Simulation summary

amorphous HfO₂ film surface with an areal OH density of 6.7/nm², HfCl4 adsorbed on a full inhibitor layer of pivalic acid (bound by tBuCOOH + OH* → C5H9O2* + H2O; 3.3 per nm²), cell footprint 1.19 nm² by optB88-vdW//r²SCAN+rVV10 (remark: not checked against measurements; it binds more strongly between the inhibitors; one patch of a glass that a learned potential made) → molecular adsorption energy (negative if bound) -0.59 eV
bare TiN(100), reaction [C4H3S]* + Mo(CO)6 → [C4H3S]Mo(CO)5* + CO at a full inhibitor layer of thiophene (bound by thiophene → C4H3S* + ½ H2; 3.9 per nm²), less one molecule per cell,, 1.78 nm² cell, gas at 10 Pa by transition-state theory on rev-vdW-DF2//r²SCAN+rVV10 (remark: not checked against measurements; from a constrained structure, not a true saddle; with estimated vibrations) → log10 of the net rate per site in s⁻¹, ignoring competing reactions (150 °C) -15.1, log10 of the net rate per site in s⁻¹, ignoring competing reactions (250 °C) -12.6, log10 of the net rate per site in s⁻¹, ignoring competing reactions (350 °C) -10.9